Q: What does DFT-LDA give for CoPd3Ni2 [C2/m, No. 12]?
A: The minimum first-shell distance around Pd is 2.544 Å and the maximum first-shell Pd–neighbour separation r_max is 2.629 Å.

Q: What does DFT (PBEsol) give for Pt2PdNiSi4 [Pm, No. 6]?
A: The minimum first-shell distance around Pd is 2.406 Å and the maximum first-shell Pd–neighbour separation r_max is 2.865 Å.